ScTi<sub>3</sub>Ni<sub>3</sub>Pt<sub>9</sub> (#123) by DFT (r2SCAN) → bulk elastic modulus 234 GPa
WMo7Re (C2/m), (001) surface by DFT (r2SCAN) (remark: on (001), next to Re) → r2SCAN activation energy for H<sub>2</sub>O dissociation from the gas phase 0.11 eV, dissociation barrier of adsorbed H<sub>2</sub>O (r2SCAN) 0.68 eV, H<sub>2</sub>O dissociation TS energy (r2SCAN) 0.11 eV, E<sub>FS</sub>(H<sub>2</sub>O dissociation, adjacent fragments, r²SCAN) -1.09 eV
NbPtAl (F-43m), neutral Al vacancy by DFT (r2SCAN) → ΔM<sub>tot</sub> per vacancy 1.69 Bohr magnetons
ZrMnFe(031) (#74) by DFT (r2SCAN) → E<sub>vac</sub> − E<sub>F</sub> 3.62 eV